Task: estimate the r2SCAN+rVV10 result for substitutional Co on the Ni site (4-fold site) in Sr2IrNi3Sn4 [P-4m2] (site fraction 1/12).
Answer: substitutional energy 0.6 eV

Q: What does vdW-DF3-opt2 give for Au substituting for Mo in gamma-MoC [P-6m2] (1 in 18)?
A: The substitutional energy is 5.0 eV.

Q: What does PBEsol give for La3P2S [P-3m1] (remark: without LO-TO splitting)?
A: The top zone-centre optical mode is 268 1/cm.

Task: estimate the MACE-MPA-0 (machine-learned potential) result for Pt2AgTe3 [P-3m1].
Answer: formation energy -0.3 eV atom⁻¹

Task: estimate the LDA result for the (110) face of Y3Sc7 [C2/m] (9.0 Å thick layer).
Answer: electron work function 3.1 eV

Q: What does r2SCAN give for MnIr5 [P2/m]?
A: The N(E) within ~0.4 eV of EF is 0.835 states/eV per atom, the spin polarization near EF is 22.34 % and the largest on-site spin moment is 3.399 μ_B.

Task: estimate the HISS result for La2Ni3PtSi4 [P-4m2].
Answer: calculated bandgap energy 0.0 eV

Q: What does HSE06 give for substitutional Nb on the W site in WAs2 [C2/m] (site fraction 1/12)?
A: The substitutional energy is -1.6 eV.

Q: What does HSE06 give for substitutional Pd on the Cu site in Nb2CuAl3 [P6_3/mmc] (8.33% Pd doping)?
A: The N(E) within ~0.4 eV of EF is 0.237 states/eV per atom.

Task: estimate the r2SCAN result for a neutral missing Pt atom (site 3 of 4) in Nb2Pt9Al [P4/mmm] (24-atom supercell, elemental reference states).
Answer: defect formation energy 1.9 eV

Q: What does HSE06 give for the (10-11) face of Pt7Ag6 [R-3m] (13.5 Å thick layer)?
A: The electron work function is 4.7 eV.

Q: What does HSE06 give for the (001) surface of LaYGe3 [Cmcm] (6.0 Å film)?
A: The electron work function is 3.6 eV.

Task: estimate the PBEsol result for Ni3Sn2Sb [Cmcm] (remark: without LO-TO splitting).
Answer: top zone-centre optical mode 277 1/cm

Q: What does PBEsol give for the (100) face of ordered InAs0.2Sb0.8 [I-4] (5.1 Å thick layer)?
A: The E_vac − E_VBM is 4.4 eV.

Task: estimate the r2SCAN result for substitutional S on the Cl site in BaVO3Cl [Pnma] (site fraction 1/8).
Answer: substitutional energy 3.3 eV

Q: What does rVV10 give for TaPtS2Se2 [Cm]?
A: The volume is 21 Å³/atom.

Task: estimate the GLLB-SC result for a nanosheet of PdGeS3 [Cmc2_1] (number of layers: 1).
Answer: calculated Eg (direct) 1.952 eV

Task: estimate the PET-OMat-S (machine-learned potential) result for neutral Sn on the Si site (site 4 of 5) in Sn2Si5C [Pm] (32-atom supercell, elemental reference states).
Answer: defect formation energy -0.7 eV

Q: What does r2SCAN give for the (100) face of ScPd6Ga2 [C2/m] (7.6 Å thick layer)?
A: The N(E) within ~0.2 eV of EF is 0.485 states/eV per atom.

Q: What does r2SCAN give for a neutral missing Ti atom in TiAuIn2 [P4/mmm] (32-atom supercell)?
A: The N(E) within ~0.4 eV of EF is 0.531 states/eV per atom.

Q: What does r2SCAN give for a neutral O interstitial in In5P3AsSb [Cm] (30-atom cell)?
A: The calculated maximum gap around the Fermi energy is 0.487 eV and the calculated energy separation between the highest filled and lowest empty states is 0.487 eV.

Q: What does rMS-RPBEl give for substitutional Hf on the Ca site in CaScSn6 [P4/mmm] (site fraction 1/4)?
A: The N(E) within ~0.4 eV of EF is 0.492 states/eV per atom.

Q: What does PBEsol give for NbPtGe [Pnma]?
A: The formation energy is -0.6 eV atom⁻¹.

Task: estimate the r2SCAN result for a neutral Te-on-S antisite (site 2 of 5) in ZrMo3S5Te3 [P3m1] (36-atom cell).
Answer: N(E) within ~0.4 eV of EF 0.185 states/eV per atom, spin polarization near EF 29.82 % and largest on-site spin moment 0.329 μ_B

Q: What does PBEsol give for CaAlGaB2O7 [R3c]?
A: The electron effective mass is 0.57 m_e.

Task: estimate the HSE06 result for the (10-10) face of Mg3Rh2NiIn3 [P-62m] (13.1 Å thick layer).
Answer: calculated bandgap energy 0.0 eV

Q: What does PBEsol give for In5Ga3P6Sb2 [Fmm2]?
A: The calculated maximum gap around the Fermi energy is 0.294 eV and the calculated energy separation between the highest filled and lowest empty states is 0.294 eV.

Task: estimate the SevenNet-l3i5 (machine-learned potential) result for InGa3Al2N4P2 [C2].
Answer: volume 15 Å³/atom

Task: estimate the LDA result for the (001) face of Rb2CaBr4 [C2/m] (8.1 Å thick layer) (remark: doubtful: it includes the strain energy of another functional's geometry).
Answer: surface energy per unit area 0.2 J/m²

Q: What does LDA+SOC give for a slab cut parallel to the (0001) plane of Pt3Zn2 (approx. thickness: 11 Å, orientation: {111} (parent cubic basis), substitution: Rh for outermost Pt)?
A: The electron work function is 5.5 eV.

Task: estimate the r2SCAN result for neutral Zn on the Se site (next to 4 Zn) in Hg2Zn2Se3Te [P-4m2] (32-atom supercell).
Answer: average outward relaxation of the first-neighbor shell around the defect 0.064 Å and maximum atomic displacement in the host lattice 0.118 Å

Q: What does evGW0@PBEsol give for NaAgF2 [P6_3/mmc]?
A: The calculated maximum gap around the Fermi energy is 4.277 eV and the calculated energy separation between the highest filled and lowest empty states is 4.277 eV.